Crystal & Space group & Case & Functional & Remark & Result \\
\hline
Sc4As3S & Cmmm & +1% biaxial strain in the (001) plane & HSE06 & - & atomic volume 20.0 Å³ per atom \\
CaZrO₃ (calcium zirconium trioxide) & #148 & - & LDA & doubtful & directionally averaged hole effective mass (harmonic mean) 2.494 m0 \\
magnesium cadmium telluride Mg₅CdTe₆ & #157 & - & PET-OMat-S (machine-learned potential) & - & atomic volume 34.8 Å³ per atom \\
AlSeH & P1 & - & HSE06+D3(BJ) & - & lowest zone-center optical phonon frequency (negative if imaginary) 62.62 1/cm \\